amorphous In-Ga oxide (In:Ga = 1:2), In atom (bonded to 6 O at 2.18 to 2.44 Å), defect-free, quenched sample 2 | HSE06 on r2SCAN geometries (remark: such values missed their lab check, which had only other elements; a learned potential made the glass) | quadrupole coupling C_Q of ¹¹⁵In 179 MHz
In-Ga-Zn oxide (amorphous, 5:1:3 metal atomic ratio), In atom (with a share of the trapped electrons; neighbours O at 2.11, 2.16, 2.25 and 2.41 Å; nearest metal In at 2.87 Å; 3.38 Å from the defect) at interstitial H (charge -1; as a hydroxyl; nearest metals Zn at 2.6 Å, In at 2.8 Å, In at 2.9 Å, In at 3.1 Å and In at 3.1 Å) | HSE06 on r2SCAN geometries (remark: such values missed their lab check, which had only other elements; a learned potential made the glass; metals trap two of the electrons, and in HSE06 such forms are almost never as stable as charge +1; includes a lasting rearrangement of the glass; the sign means little, as η is near 1) | quadrupole coupling C_Q of ¹¹⁵In 218 MHz | field-gradient asymmetry η 0.98
amorphous In-Ga-Zn oxide (In:Ga:Zn = 3:1:1), In atom (bonded to 5 O; 3.60 Å from the defect) at interstitial H (charge -1; as H on metal; nearest metals Zn at 1.6 Å, Zn at 1.7 Å, In at 2.6 Å, In at 2.7 Å and In at 3.5 Å) | HSE06 on r2SCAN geometries (remark: such values missed their lab check, which had only other elements; a learned potential made the glass; usually not the lowest form at this charge; includes a lasting rearrangement of the glass) | quadrupole coupling C_Q of ¹¹⁵In -295 MHz
In-Ga-Zn oxide (amorphous, 5:1:6 metal atomic ratio), In atom (bonded to 5 O; to 6 O without the defect; 3.44 Å from the defect) at an O vacancy (charge +2; the missing O was bonded to 1 In, 1 Ga and 1 Zn; nearest metals Zn at 2.4 Å, Ga at 2.7 Å, In at 2.8 Å, Zn at 3.2 Å and Zn at 3.3 Å) | r2SCAN (remark: such values missed their lab check, which had only other elements; a learned potential made the glass; the sign means little, as η is near 1) | quadrupole coupling C_Q of ¹¹⁵In -204 MHz | field-gradient asymmetry η 0.94
low-density amorphous InGaZnO<sub>4</sub> (4.75 g/cm³), In atom (bonded to 5 O; 3.81 Å from the defect) at an O vacancy holding one H (charge -1; as H on metal; the missing O was bonded to 2 In and 1 Ga; nearest metals Ga at 1.6 Å, In at 2.3 Å, Ga at 3.3 Å, In at 3.6 Å and In at 3.7 Å) | LAK on r2SCAN geometries (remark: such values missed their lab check, which had only other elements; a learned potential made the glass; metals trap two of the electrons, and in HSE06 such forms are almost never as stable as charge +1) | quadrupole coupling C_Q of ¹¹⁵In 230 MHz
In-Ga-Zn oxide (amorphous, 1:1:4 metal atomic ratio), In atom (neighbours O at 2.09, 2.12, 2.17, 2.19, 2.35 and 2.46 Å; nearest metal Zn at 2.97 Å; 3.96 Å from the defect) at interstitial H (charge +1; as a hydroxyl; nearest metals Zn at 2.4 Å, Ga at 2.5 Å, Zn at 2.7 Å, Zn at 2.7 Å and Zn at 2.7 Å) | HSE06 on r2SCAN geometries (remark: such values missed their lab check, which had only other elements; a learned potential made the glass; includes a lasting rearrangement of the glass) | quadrupole coupling C_Q of ¹¹⁵In 294 MHz | field-gradient asymmetry η 0.47
In-Ga-Zn oxide (amorphous, 2:3:1 metal atomic ratio), In atom (bonded to 5 O; to 6 O without the defect; 2.50 Å from the defect) at an O vacancy holding two H (charge +2; as one H on metal and a hydroxyl; the missing O was bonded to 2 In, 1 Ga and 1 Zn; nearest metals Ga at 1.8 Å, In at 2.2 Å, Zn at 2.5 Å, In at 2.5 Å and In at 3.6 Å) | HSE06 on r2SCAN geometries (remark: such values missed their lab check, which had only other elements; a learned potential made the glass) | quadrupole coupling C_Q of ¹¹⁵In 225 MHz
In-Ga-Zn oxide (amorphous, 1:3:6 metal atomic ratio), In atom (neighbours O at 2.03, 2.17, 2.26 and 2.32 Å; H at 1.76 Å; nearest metal Zn at 3.38 Å; 1.76 Å from the defect) at an O vacancy holding one H (charge -1; as H on metal; the missing O was bonded to 2 In, 1 Ga and 1 Zn; nearest metals In at 2.0 Å, Zn at 2.0 Å, Ga at 2.5 Å, In at 2.6 Å and Zn at 3.1 Å) | HSE06 on r2SCAN geometries (remark: such values missed their lab check, which had only other elements; a learned potential made the glass; the structure isn't a minimum in HSE06; metals trap two of the electrons, and in HSE06 such forms are almost never as stable as charge +1; includes a lasting rearrangement of the glass) | quadrupole coupling C_Q of ¹¹⁵In -435 MHz | field-gradient asymmetry η 0.37